Computed values

| Crystal | Symmetry | System | Method | Remark | Result |
|---|---|---|---|---|---|
| a-GaZnO (Ga:Zn = 1:5) | - | O atom (bonded to 1 Ga and 2 Zn at 1.87 to 1.96 Å), quenched, defect-free, sample ID 1 | HSE06 on r²SCAN geometries | such values missed their lab check; a learned potential made the glass | C_Q(¹⁷O) 3.41 MHz |
| Pd₂Si | P-62m | diffusion of interstitial N, ∥ [001] (fastest axis), P_NH₃ = P_H₂ = 1 bar, dilute behavior assumed, formation of compound phases excluded | r²SCAN+rVV10 + harmonic transition-state theory on rescaled r²SCAN geometries and vibrations | not checked against measurements; one saddle of the network is mostly a move of host atoms, with an assumed prefactor | log10 permeability in atoms/(m·s) at 100 °C -26.2; log10 permeability in atoms/(m·s) at 400 °C -4.1; log10 permeability in atoms/(m·s) at 800 °C 6.3 |